Computed values

r²SCAN+rVV10 run on Mg monomer on monolayer MoSe2, adsorption only, no surface reaction (remark: this method missed its lab check) finished: energy required to remove the adatom from the surface to vacuum as a free atom = 0.42 eV
r²SCAN ΔSCF on r²SCAN+rVV10 geometries run on hydroxylated α-Al2O3(0001) surface with 15.3 bridging OH groups per nm², F atom (in a molecule with no bond to the surface; bonded to C; one of 6 alike) of intact adsorbed hexafluoroacetylacetone (enol), at a coverage of 0.73/nm² (remark: not checked against measurements; at best metastable, as a reacted form is lower) finished: initial-state part of the F 1s shift (relative to F bonded to C in gaseous Hhfac, a mean over 6 such atoms) = -0.17 eV
r²SCAN molecular dynamics run on rearranged form of amorphous SiO2 with free OH, then modified (added HCl: 0.7 per nm²), recoil ejection of Cl from the surface, kick along the outward normal to the Cl atom, which has 1 Cl-Si bond to the surface and lies 0.33 Å below the highest atom, 1.45 nm² cell at 0 K, one trajectory after a recoil of 6.906 eV (remark: a learned potential made the glass) finished: mag. moment on the Cl (atomic spheres, 104.74 fs) = 0.54 Bohr magnetons
PBEsol on HSE06 geometries run on zinc-blende SiGe (F-43m), Cr on Si's site, an ordered alloy, charge -1, spin 3/2, about C3v symmetry, nucleus: Si with 4 Ge at 2.40 to 2.41 Å, 3.91 Å from the atom with the most spin, mean of 6 alike (remark: may be spin-contaminated; the isotropic part lacks core polarization) finished: isotropic part of the ²⁹Si hyperfine tensor = -6.99 MHz, ²⁹Si anisotropic HFCC A_aniso (A∥ = A_iso + 2A_aniso) = 0.16 MHz
binary-encounter-Bethe (BEB) theory on G0W0 levels//ωB97X-D3(BJ) run on gaseous AlMe(NH2), name: amido(methyl)aluminium (remark: not checked against measurements) finished: total electron-impact ionization cross section at 50 eV = 9.53 Å², total electron-impact ionization cross section at 70 eV = 9.71 Å², total electron-impact ionization cross section at 100 eV = 9.17 Å², total electron-impact ionization cross section at 200 eV = 6.98 Å², total electron-impact ionization cross section at 500 eV = 3.97 Å², total electron-impact ionization cross section at 1000 eV = 2.38 Å²
rev-vdW-DF2 run on reaction Ru(dmbd)(CO)3* → Ru(CH3C(CH2)C(CH2)CH2)(CO)3* + H* on Al-terminated RuAl(100) precovered with 22.3 Ru per nm², 1.61 nm² cell, dmbd: 2,3-dimethylbutadiene (remark: this method missed its lab check on clean surfaces' barriers; an adsorbed state may be short-lived; it may split as it lands; the search may have missed a lower arrangement of the layer) finished: transition-state energy relative to the adsorbed reactant = 0.28 eV
RPBE//rev-vdW-DF2 run on bond scission in Ru(CH2CHCHCH2)(CO)3* to give Ru(CH2CHCHCH2)(CO)2* and CO* on Ru(0001) with a pre-existing NH adlayer of density 7.5 nm⁻², surface cell area 1.59 nm² (remark: a ligand is bound by another atom than usual; the layer has a lower arrangement that the search missed; the reactant is unbound in this method, so this means little) finished: transition-state energy relative to the adsorbed reactant = 0.08 eV
binary-encounter-Bethe (BEB) theory on G0W0 levels//ωB97X-D3(BJ) run on gaseous Mo(tBu)Cl5, name: (tert-butyl)pentachloromolybdenum (remark: not checked against measurements) finished: total electron-impact ionization cross section at 70 eV = 34.9 Å², total electron-impact ionization cross section at 100 eV = 33.5 Å², total electron-impact ionization cross section at 200 eV = 25.9 Å², total electron-impact ionization cross section at 500 eV = 14.9 Å², total electron-impact ionization cross section at 1000 eV = 8.94 Å²